Computed values

When a W-for-Ta substitution in wolframite-type ScTaO$_{4}$ is calculated with DD-RSH-CAM, the spectral width of the emission at T = 300 K (h⁺ capture, initial q = 0) is 0.78 eV.